| Compound | Symmetry | Method | Remark | Result |
|---|---|---|---|---|
| Cs2CdNp2S6 | C2/m | r2SCAN+rVV10 | - | minimum Np–S interatomic distance 2.70 Å; minimum Cd–S interatomic distance 2.76 Å; minimum Cs–S interatomic distance 3.47 Å |
| La3Al2Ge2 | C2/m | DFT-r2SCAN | - | unsigned quadrupole coupling constant (QCC) of Ge 20.7 MHz; highest Ge NQR frequency 3.43 MHz |
| Cu2MnSbS4 | I-42m | DFT-r2SCAN | metallic, and in good metals electrons carry most of the heat | ratio of bulk to shear moduli (K/G) 10.8; compressional wave velocity 4.15 km/s; transverse elastic wave velocity v_t 1.19 km/s; Debye velocity 1.36 km/s; θ_D 147 K; κ_L,min 0.48 W/m·K |
| Ba2SrCaAg | P4/mmm | DFT-r2SCAN | - | bare conduction-electron plasma energy E_p 2.40 eV; smallest eigenvalue of the unscreened plasma frequency tensor 2.27 eV; ħω of the lowest plasmon 5.27 eV; quasi-static Q_LSPR (−ε_1/ε_2) at 633 nm 1.3; percentage of solar radiation absorbed by an opaque slab 36 %; visible light transmission (VLT) through a 10 nm film 59 % |
| RbZn2(HPO4)(PO4) | P-1 | DFT-r2SCAN | - | DOS effective mass m_d* of the conduction band 0.53 mₑ; N_c at room temperature 9.6e+18 per cm³; energy difference between the first and second conduction bands 1.60 eV; hole mass 9.8 mₑ; hole density-of-states effective mass 12 mₑ; effective density of states in the valence band at room temperature 9.9e+20 per cm³ |
| Dy2Zn17 | R-3m | DFT-r2SCAN | - | CIELAB lightness 81; CIELAB a* 2; b* -6; chroma in the CIE L*a*b* colour space 6 |
| K3VO2S2 | P2_1/c | DFT-r2SCAN | - | DOS effective mass m_d* of the conduction band 3.5 mₑ; N_c at room temperature 1.7e+20 per cm³; energy difference between the first and second conduction bands 0.00 eV; hole mass 12 mₑ; hole density-of-states effective mass 7.2 mₑ; effective density of states in the valence band at room temperature 4.8e+20 per cm³ |
| Sc6Ni2Ga | Immm | DFT-r2SCAN | - | Drude plasma energy ħΩ_p 1.56 eV; rms Fermi velocity ⟨v_F²⟩^(1/2) 1.48 ×10⁵ m/s; ρλ 33.2 ×10⁻¹⁶ Ω m²; min. plasma freq. 1.37 eV; plasma frequency along the direction where it is highest 1.88 eV; resistivity × MFP along the best axis 24.3 ×10⁻¹⁶ Ω m² |
| CaAg2ZrF8 | I-4 | r2SCAN shifted to the HSE06 gap | - | absorption threshold for vertical transitions at α = 1 μm⁻¹ 5.22 eV; calculated absorption edge offset above E_g 0.85 eV; absorption threshold for vertical transitions at α = 10 μm⁻¹ 6.75 eV; direct absorption coefficient at 589 nm 0.00 per μm; ideal PCE at 0.5 μm absorber thickness (direct transitions only) 0.0 % |
| HgPuO2(TeO3)2 | C2/m | r2SCAN+rVV10 shifted to the HSE06 gap | - | long-wavelength refractive index 2.08; electronic dielectric constant 4.31; real part of the complex refractive index at 589 nm 2.14; static electronic birefringence 0.121; Δn at 589 nm 0.121; Abbe value 22 |
| V5RuGa2 | P-4m2 | DFT-r2SCAN | - | calculated band gap 0.00 eV |
| Ta6FeGa | Pm-3 | DFT-r2SCAN | metallic, and in good metals electrons carry most of the heat | ratio of bulk to shear moduli (K/G) 2.00; compressional wave velocity 4.62 km/s; transverse elastic wave velocity v_t 2.53 km/s; Debye velocity 2.82 km/s; θ_D 328 K; κ_L,min 0.82 W/m·K |
| TiVInC | P-6m2 | DFT-r2SCAN | - | average Ti Bader charge 1.46 e; average V Bader charge 1.20 e; average In Bader charge -0.68 e; average C Bader charge -1.98 e |
| Fr2Mg3H8 | C2/m | DFT-r2SCAN | - | ΔE(VB1–VB2) 0.36 eV |
| Ca7As3N2 | Cmmm | r2SCAN+rVV10 | - | volume-specific absorption cross-section σ_abs/V of a small sphere in H₂O (400–700 nm) 3.9 μm²/μm³; volume-specific absorption cross-section σ_abs/V of a small sphere in H₂O (700–1350 nm) 9.0 μm²/μm³ |
| Ce2NiS4 | P2_1/m | DFT-r2SCAN | - | minimum Ni–S interatomic distance 2.16 Å; minimum Ce–S interatomic distance 2.79 Å |